Simulation summary

Formula	Case	Functional	Remark	Harmonic vibrational frequency [1/cm]
α-cristobalite SiO₂(101) surface with 4.9 single silanol groups per nm²	band of the Si-O stretch of OH bonded to Si (mixed with the motion of the slab's own bonds; one mode per cell) at the reacting site after the step O-HfCl3* + H2Se → O-HfCl2(SeH)* + HCl (earlier: HfCl4 binds at O-H and loses Cl as HCl), 1.6 nm² per periodic cell	DFT-PBEsol	such values missed their lab check in r2SCAN+rVV10; the product may have lower forms	931